| compound | space group | case | functional | surface energy σ [J m⁻²] |
|---|---|---|---|---|
| AlZn2Ta | P4/mmm | (110) face | r²SCAN | 2.09 |
| Mg4NaP3 | R-3m | (10-14) face | r2SCAN+rVV10 | 0.71 |